DFT results

According to r2SCAN+rVV10, the reaction SiH2Cl2(g) → SiHCl2* + H* (dissociative adsorption) at neighbouring atoms of two dimers in one row (bare Si and bare Si) on clean Si(001)-(2×1) (2.36 nm² cell) has a zero-point correction to Ea from the adsorbed state of -0.04 eV, a ΔZPE of the transition state relative to the separated reactants of -0.04 eV and a change in the pre-reaction adsorption energy on including ZPE of 0.00 eV. According to r2SCAN+rVV10, the reaction O-HfI3* + H2O → O-HfI2(OH)* + HI (co-reactant's ligand exchange; following O-H* + HfI4 → O-HfI3* + HI; the grafted Hf is bonded to one O and one OH of the surface) on hydroxylated (101) surface of α-cristobalite SiO2, 4.9 OH nm⁻², all single silanols (1.63 nm² cell) has a zero-point correction to Ea from the adsorbed state of -0.20 eV, a ΔZPE of the transition state relative to the separated reactants of -0.09 eV, a change in the pre-reaction adsorption energy on including ZPE of 0.11 eV and a ZPE correction to the reaction energy, separated reactants → separated products of -0.08 eV.